DFT results

crystal & case & functional & remark & stable charge state at the VBM of amorphous Si$_{3}$N$_{4}$ [e] & q at E$_{F}$ = E$_{CBM}$ of amorphous Si$_{3}$N$_{4}$ [e] \\
\hline
O vacancy near the interface, SiO$_{2}$ on Si$_{3}$N$_{4}$ & at a depth of 1.4 Å in amorphous SiO$_{2}$ from interface 2, 2-fold coordinated by Si & hybrid DFT (HSE06) & one site in one model; shallow levels aren't counted; the defect moves or rebonds away from this site & 2 & 0.00 \\